Computed values

Formula, Space group, Case, Theory, Result
NiCuAl5, Cm, -, LAK, average DOS within approximately ±0.2 eV of the Fermi level 0.315 states/eV per atom
AlBi2FeO6, R3, constrained to the ScBi2FeO6 lattice, DFT-PBE, net magnetization 0.50 Bohr magnetons per atom
TaCuAl10, R-3, -, DFT (LDA), average DOS within approximately ±0.4 eV of the Fermi level 0.426 states/eV per atom
InS, -, "two-dimensional (2D) nanosheet, in-plane ε_xx = ε_yy = +2.4%", DFT-HSE06, electron affinity χ 4.30 eV
PtWSe4, P2/m, at 1 GPa, optB88-vdW, volume per atom 22.2 Å3/atom
VNbO4, P2_1, -, SevenNet-0 (machine-learned potential), volume per atom 11.7 Å3/atom
α-GeTe, R3m, "biaxial ε_∥ = -2.4%, (10-10) plane", DFT-r2SCAN, lowest optical phonon frequency at Γ (imaginary shown as negative) 79.05 cm⁻¹
Pb3Hf3N8, Imm2, -, DFT-PBE, lowest optical phonon frequency at Γ (imaginary shown as negative) 30.65 cm⁻¹